First-principles data

With HSE06 on r2SCAN geometries, we obtain for a Ga atom (bonded to 4 O at 1.83 to 1.85 Å) in gallium zinc oxide (amorphous, 2 Ga per 1 Zn) (defect-free, melt-quenched sample 8) (remark: such values missed their lab check; a learned potential made the glass) a nuclear quadrupole coupling constant C_Q of ⁷¹Ga of 10.7 MHz.

With LAK on r2SCAN geometries, we obtain for Si3Ge (P-4m2) doped with gallium to 2.5×10²⁰ cm⁻³ (0.694% of the silicon sites) (ordered alloy, periodic neutral dopants, site beside 2 Si and 2 Ge, undoped r2SCAN lattice, site symmetry mm2, no SOC) (remark: the same calculation in HSE06 missed its lab check; another form is close in energy, and other methods may prefer it) an optical effective mass of the valence-band holes of 0.340 m_0 and an unscreened Drude plasma energy of 1.01 eV.

With rev-vdW-DF2//r2SCAN+rVV10, we obtain for hexafluoroacetylacetone (enol) adsorbed on a free monolayer of h-BN (adsorbed without dissociation, 0.74/nm²) (remark: not checked against measurements) an energy of adsorption, negative when adsorption is favorable of -0.51 eV.

With r2SCAN, we obtain for an O atom (bonded to 2 In and 2 Zn; 3.30 Å from the defect) at an O vacancy (charge +2; the missing O was bonded to 4 In; nearest metals In at 2.6 Å, In at 2.7 Å, In at 2.7 Å, In at 2.8 Å and Zn at 3.4 Å) in indium zinc oxide (amorphous, 1 In per 1 Zn) (remark: such values missed their lab check; a learned potential made the glass; includes a lasting rearrangement of the glass) a NQCC C_Q for ¹⁷O of -4.08 MHz and a quadrupole asymmetry parameter η of 0.39.

Calculations on the reaction HBr(g) → HBr(surface, split or whole) on otherwise bare amorphous Al2O3 slab carrying 9.9 adsorbed HBr per nm² (1.11 nm² surface cell) with rev-vdW-DF2//r2SCAN+rVV10 (remark: not checked against measurements; a rebuilt layer, which a real surface needn't reach; one patch of a glass that a learned potential made) yield an average reaction energy from zero to this coverage of -1.02 eV and a mean energy change of the reaction on going from 7.2 nm⁻² to this coverage of -0.52 eV.

With r2SCAN on HSE06 geometries, we obtain for Mg on In's site next to Zn on In's site in bixbyite In2O3 (space group Ia-3) (charge -1, spin 1/2, on the In site with 6 O at a mean 2.18 Å and the In site with 6 O at a mean 2.19 Å, about C1 symmetry) (remark: this charge is never the stable one) a net unpaired spin on all indium atoms combined of -0.02 electrons, a net unpaired spin on all magnesium atoms combined of -0.01 electrons, a net unpaired spin on all oxygen atoms combined of 1.02 electrons and a net unpaired spin on all zinc atoms combined of 0.01 electrons.

With LAK on r2SCAN geometries, we obtain for an O atom (bonded to 1 Ga and 2 Zn; 2.86 Å from the defect) at an O vacancy holding one H (charge +1; as H on metal; the missing O was bonded to 1 Ga and 2 Zn; nearest metals Zn at 1.8 Å, Ga at 1.8 Å, Ga at 2.8 Å, Zn at 2.9 Å and Zn at 3.4 Å) in amorphous mixed oxide of indium, gallium and zinc in the atomic proportions 1:3:6 (remark: such values missed their lab check; a learned potential made the glass) a NQCC C_Q for ¹⁷O of -3.34 MHz.

With PBEsol ΔSCF on HSE06 geometries, we obtain for a Si atom (bonded to 3 Si at 2.35 to 2.41 Å; 2.2 Å from the defect's centre; 7.3 Å into the Si0.75Ge0.25 from the Si0.75Ge0.25/SiO2 interface at the channel's lower face) at a Si vacancy (charge -1; spin moment 1 μB; 7.3 Å into the Si0.75Ge0.25 from the Si0.75Ge0.25/SiO2 interface at the channel's upper face) in a stack of HfO2/SiO2 on (001) Si0.75Ge0.25 coherently strained to silicon (remark: atoms' shifts narrowly missed their lab check; one small model of the interface; the alloy is an ordered stand-in; the mean of any spin-split line; includes a move of the unpaired electrons, which photoemission may not show; the frozen core made Si's shifts 12% too large in test molecules) an E_B(Si 2p, with defect) − E_B(Si 2p, same atom without defect) of -0.76 eV.

With LAK on r2SCAN geometries, we obtain for a Ga atom (neighbours O at 1.88, 1.92, 1.93 and 1.94 Å; H at 1.69 Å; nearest metal Ga at 2.80 Å; 1.69 Å from the defect) at an O vacancy holding one H (charge +1; as H on metal; the missing O was bonded to 4 Ga; nearest metals Ga at 1.9 Å, Ga at 2.1 Å, Ga at 2.5 Å, Ga at 2.7 Å and Ga at 3.0 Å) in indium gallium oxide (amorphous, 1 In per 5 Ga) (remark: such values missed their lab check; a learned potential made the glass; the structure isn't a minimum in HSE06; includes a lasting rearrangement of the glass) a nuclear quadrupole coupling constant C_Q of ⁷¹Ga of 19.9 MHz and a quadrupole asymmetry parameter η of 0.24.

Calculations on the reaction Ge-Se + HCl → Ge-Cl + H-Se of one molecule with one Ge-Se bond in amorphous phase of GeSe2 (at a typical Ge–Se–Ge linkage of 80°, breaking bond 2.38 Å, target Ge bonded to 4 Se, leaving Se to 2 Ge) with r2SCAN+rVV10 (remark: barely checked against measurements; a learned potential made the glass; probably about 0.2 eV too low, to judge by coupled cluster on molecules; the highest of 2 saddles) yield a barrier height ΔE‡ relative to the infinitely separated molecule and glass of 0.79 eV and an E_act with respect to the molecule's most favorable state next to the bond of 1.21 eV.

Calculations on an O vacancy near the interface of a nitrogen-treated SiO2 layer on Si(001) (0.9 Å into the Si from interface 1, Si coordination 2) with r2SCAN (remark: one site in one model; shallow levels aren't counted) yield a single stable charge state over the full range of E_F in the Si gap of 0.00 e.

Calculations on a surface Hf atom (bonded to 6 O, and to O of the adsorbate; 1.8 Å below the adsorbate-free surface's top heavy atom; one of 3 alike) beside intact adsorbed Ti(OMe)4 on hydroxylated monoclinic HfO2(-111), with 2.3 terminal OH and 2.3 bridging OH per nm² (coverage 0.76 per nm²) with HSE06 ΔSCF on r2SCAN+rVV10 geometries (remark: its lab check passed, but had no case like this; a bond of the surface opens; less sure for a transition metal in a compound) yield a Hf 4f7/2 chemical shift referenced to the substrate's own Hf 4f7/2 line of 0.21 eV.

With HSE06 ΔSCF on r2SCAN+rVV10 geometries, we obtain for an F atom (in F6Mo; bonded to Mo, and to Ga of the surface; one of 2 alike) of reacted MoF6 (turned into F6MoO (with O from the slab, on Ga)) on GaN(0001) with three OH and one H2O per four outermost Ga atoms, one on each (adsorption density 0.95 nm⁻²) (remark: not checked against measurements; the slab has an unscreened polarization field; the surface is metastable, as it has a lower form; other products may be lower) a F 1s binding energy minus that of F bonded to Mo in gaseous MoF6 of -3.25 eV.

With PBEsol + Landauer transport, we obtain for Sn at the Σ = 9 (114)[1-10] symmetric tilt grain boundary in fcc Rh (substitutional solute on the Rh site, 0.82 atoms nm⁻²) (remark: the same calculation in r2SCAN missed its lab check on pure metals' clean boundaries; may not be converged) an excess specific resistance relative to the clean boundary of 0.050 fΩ m², a specific resistance (resistance × area) of 0.469 fΩ m², a mean electron reflectivity of 52.5 % and a conductance per area from the Landauer formula of 1.119 ×10¹⁵ S/m².

Calculations on gaseous iPrCpH (name: 1-isopropylcyclopentadiene) with G0W0@ωB97X-D3(BJ)//ωB97X-D3(BJ) yield an ionisation energy of occupied level 13, counted from the highest, degenerate levels grouped of 17.3 eV, an ionisation energy of occupied level 14, counted from the highest, degenerate levels grouped of 18.0 eV and an ionisation energy of occupied level 15, counted from the highest, degenerate levels grouped of 19.7 eV.

With TASK on r2SCAN geometries, we obtain for AlAs (F-43m) with Si on 3.12% of the Al sites (6.8×10²⁰ cm⁻³) (periodic array of neutral dopants, at the undoped r2SCAN lattice, no spin-orbit coupling) (remark: not checked against measurements) an E_F − E_C (rigid-band approximation, undoped host at the same electron concentration) of 0.351 eV and a density of states at the Fermi energy for a rigid-band model of the pristine host with equal electron density of 3.3e+21 per eV per cm³.

With transition-state theory with Eckart tunneling on CCSD(T)//ωB97X-D3(BJ), we obtain for the gas-phase reaction Mo(NH2)2Cl3 + NH3 → Mo(NH2)3Cl2 + HCl (remark: the same calculation in ωB97M-V missed its lab check on rates; its basis overbinds saddles with such heavy atoms, so the barrier is probably too low) a log10(k_∞/cm³ molecule⁻¹ s⁻¹) at 100 °C of -15.3, a log10(k_∞/cm³ molecule⁻¹ s⁻¹) at 200 °C of -14.9, a log10(k_∞/cm³ molecule⁻¹ s⁻¹) at 300 °C of -14.7 and a log10(k_∞/cm³ molecule⁻¹ s⁻¹) at 400 °C of -14.5.

Calculations on the reaction NH3 → NH2* + H* (dissociative adsorption) on clean (111) surface of Cu (0.88 nm² surface cell) with RPBE//r2SCAN+rVV10 (remark: r2SCAN+rVV10 missed its lab check on barriers) yield an E_a from the adsorbed state of 1.77 eV, a transition state energy with respect to the isolated reactants of 1.58 eV and a reverse barrier of 0.85 eV.

Calculations on one carbon atom introduced into the amorphous W36Si14N50 structure (one amorphous cell, bottleneck saddle of the minimum-barrier percolation path, N 1.96 Å, W 1.97 Å, W 2.09 Å, W 2.13 Å nearby, zero-point energy excluded) with RPBE on rescaled r2SCAN geometries (remark: not checked against measurements; a cell of the glass isn't fully settled; the settled glass's own saddles weren't calculated, which makes the barrier unsure; a most stable site has a host atom moved to another place, and a lower one may have been missed; for H in metallic glasses such barriers are mostly above the measured ones; a learned potential made the glass) yield a diffusivity activation energy (E_a) of 3.59 eV.

Calculations on the bismuth–carbon complex (Bi_{Si}–C_{Si}) in Si (charge 0, spin 1/2, about C3v symmetry, nucleus: Si with 4 Si at 2.33 to 2.36 Å, 6.46 Å from the atom with the most spin, mean of 3 alike) with PBEsol on HSE06 geometries yield a N↑ − N↓ in the atom's Voronoi cell of 0.015 electrons.

With PBEsol on r2SCAN geometries, we obtain for vacancy-assisted nickel migration in molybdenum silicide Mo3Si (space group Pm-3n) (Mo-site substitutional–vacancy pair, vacancy also on the Mo site) (remark: not checked against measurements) a solute–vacancy binding energy (positive = attractive) of 0.39 eV.

Calculations on the bond-breaking step HCHO* → CH2* + O* on chlorine-precovered iridium (111), 7.8 Cl nm⁻² (surface cell area 1.03 nm²) with rev-vdW-DF2 (remark: the barrier may be too high, as the path starts above the reactants' lowest state; the search may have missed a lower arrangement of the layer; a lower path, on which other bonds change too, may exist) yield a transition-state C–O bond length for the bond being broken of 2.21 Å, an imaginary frequency of the transition state (magnitude, rigid slab) of 338 cm-1, a net atomic Bader charges summed over the adsorbate in the transition state of -0.65 e and a change in forward activation energy on including zero-point energy of -0.09 eV.

With RPBE//rev-vdW-DF2, we obtain for the reaction Zr(cyclo[CCHCHCHCH])(Cp)* → Zr(Cp)* + cyclo[CCHCHCHCH]* on Si-terminated ZrSi2(021) (axes c < a < b) (remark: this method puts whole depositions too far uphill) a reaction energy relative to isolated adsorbed species, without coadsorbate interactions of 0.42 eV.

With HSE06, we obtain for O-deficient site (V_O) with added N close to the a-Hf0.5Zr0.5O2/a-SiO2 interface (1.2 Å deep in a-Hf0.5Zr0.5O2, measured from interface 1) (remark: one site in one model; a nearby site is lower; a lower state of another sort isn't counted; a lower structure may be missing; not checked against measurements) a ΔE_pass relative to N2 molecules, E_F at mid-gap of a-Hf0.5Zr0.5O2 (negative = exothermic) of 0.90 eV and an energy change on passivation from NH3, evolving 3/2 H2, with the Fermi level at midgap of amorphous Hf0.5Zr0.5O2 (exothermic < 0) of 2.01 eV.